formula  space group  system  method  remark  defect formation energy [eV]
ordered Cd0.5Zn0.5Te  P3m1  neutral interstitial zinc (Zn_i), relative to the pure elements, supercell of 36 atoms  GGA-PBEsol  -  1.6
beta-KP2BiSe6  -  neutral selenium on the bismuth site (SeBi), relative to the pure elements, supercell of 40 atoms  r²SCAN  -  2.4
BiSbTe2Se  -  neutral selenium on the antimony site (SeSb) (next to 1 Se and 5 Te) in a sheet, relative to the pure elements, supercell of 20 atoms  PBEsol+D3(BJ)  doubtful: it includes the strain energy of another functional's geometry  1.4
HfTa2Cr8Al  P3m1  neutral Ta vacancy (next to 3 Al, 12 Cr and 1 Ta), 36-atom cell, from the pure elements  HSE  doubtful: it includes the strain energy of another functional's geometry  6.0
FeCo2PtNi4  P4mm  neutral platinum on the cobalt site (PtCo), relative to the pure elements, supercell of 32 atoms  r²SCAN  -  -0.2
B2NP  R3m  neutral boron-site vacancy (VB) (site 4 of 4), relative to the pure elements, supercell of 32 atoms  GGA-PBEsol  -  2.7
LaPbSbO6  P312  neutral copper interstitial (Cu_i), relative to the pure elements, supercell of 27 atoms  HSE  doubtful: it includes the strain energy of another functional's geometry  2.0
MgCd6Se6Te  R3m  neutral cadmium-site vacancy (VCd) (site 6 of 6), relative to the pure elements, supercell of 42 atoms  GGA-PBEsol  -  3.4
SrPt3Si2  P6_3/mmc  neutral strontium-site vacancy (VSr), relative to the pure elements, supercell of 36 atoms  GGA-PBEsol  -  4.0
LaCuO3  Imma  neutral O interstitial, 40-atom cell, from the pure elements  SOGGA  doubtful: it includes the strain energy of another functional's geometry  3.7
La4SbP2Se  P2/m  neutral P interstitial, 32-atom cell, from the pure elements  PET-OMAD-S (machine-learned potential)  -  0.3
TaRh2  P6_3/mmc  neutral rhodium-site vacancy (VRh) (11-fold site), 36-atom cell, Rh-rich growth conditions  GGA-PBEsol  -  1.3
Hf3ZrO8  Amm2  neutral O vacancy (site 4 of 6), 24-atom cell, from the pure elements  GGA-PBEsol  -  6.2
ordered Ge0.5Si0.5O2  Pmmm  neutral oxygen-site vacancy (VO) (next to 3 Si), relative to the pure elements, supercell of 48 atoms  HSE  doubtful: it includes the strain energy of another functional's geometry  6.7
ordered Ga0.75Al0.25P0.5Sb0.5  Amm2  neutral gallium-site vacancy (VGa) (site 1 of 2), relative to the pure elements, supercell of 32 atoms  rMS-RPBEl  doubtful: it includes the strain energy of another functional's geometry  2.2
Rb2CaThSe4  P2/m  neutral Se vacancy (next to 1 Ca and 2 Th), 32-atom cell, from the pure elements  r²SCAN+rVV10  doubtful: it includes the strain energy of another functional's geometry  5.2